Task: estimate the PBEsol result for a (110)-oriented surface of Sc6As2S (C2/m) (film thickness 7.0 Å).
Answer: surface energy σ 1.54 J/m2

Q: What does LDA give for a (100)-oriented surface of GaAg3Sr (I4mm) (film thickness 9.4 Å) (remark: doubtful: it includes the strain energy of another functional's geometry)?
A: The surface energy σ is 0.90 J/m2.

Q: What does r2SCAN give for GaNi2Pt (I-4m2)?
A: The average DOS within approximately ±0.4 eV of the Fermi level is 1.144 states/eV per atom.

Q: What does PBEsol give for CuRu5Pt2Zn2 (C2)?
A: The formation energy is 0.10 eV per atom.

Q: What does r2SCAN+D3(BJ) give for W2Ta2O11 (R-3m)?
A: The a is 5.644 Å, the unit-cell edge length c is 25.19 Å, the mass density is 6.492 g/cc, the mean nearest-neighbor separation is 1.811 Å and the avg. interlayer spacing is 8.396 Å.

Q: What does r2SCAN+SOC give for Pd4Zr3Sb4 (P1)?
A: The average DOS within approximately ±0.4 eV of the Fermi level is 0.312 states/eV per atom.

Q: What does PBEsol give for In5N2As2Sb (Cm) (remark: without LO-TO splitting)?
A: The top zone-centre optical mode is 490 1/cm.

Q: What does WC give for Cd2Ag3CuSi2Te8 (C2) (remark: doubtful: it includes the strain energy of another functional's geometry)?
A: The mixing energy relative to Cu2CdSiTe4 and Ag2CdSiTe4 in the I-42m structure is 2.226 meV/atom.

Task: estimate the HSE06 result for tungsten on the tin site in SnZnAg2S4 (I-42m) (1/4 substitution).
Answer: computed largest Eg near the Fermi energy 0.231 eV, computed HOMO-LUMO gap 0.231 eV, total spin moment per cell 2 μ_B and max. atomic spin moment ms 1.146 μ_B

Task: estimate the MACE-MPA-0 (machine-learned potential) result for Al2CoFeMn2 (P4mm).
Answer: incompressibility 146 GPa

Task: estimate the PBEsol+D3(BJ) result for a neutral P-on-As antisite (site 2 of 2) in Ga6NP3As2 (Pm) (24-atom cell, from the pure elements) (remark: doubtful: it includes the strain energy of another functional's geometry).
Answer: E_form -0.22 eV

Q: What does PBEsol give for a neutral gold vacancy defect (11-fold site) in In2Ag2Au7 (C2/m) (33-atom supercell, elemental reference states)?
A: The E_form is 0.60 eV.

Task: estimate the r2SCAN result for neutral antisite selenium on the sulfur sublattice in Pt2TiS2Se4 (P-3m1) (36-atom supercell, elemental reference states) (remark: doubtful: it includes the strain energy of another functional's geometry).
Answer: E_form 0.25 eV

Task: estimate the r2SCAN result for Mn2InScO6 (R3).
Answer: a 5.230 Å and unit-cell edge length c 14.00 Å

Q: What does HSE06 give for Sc3In2Te6 (C2/m) (remark: doubtful: it includes the strain energy of another functional's geometry)?
A: The formation energy is -1.08 eV per atom.

Q: What does WC give for a (100)-oriented surface of GaNa3I4 (I4/mmm) (film thickness 16.0 Å) (remark: doubtful: it includes the strain energy of another functional's geometry)?
A: The surface energy σ is 0.14 J/m2.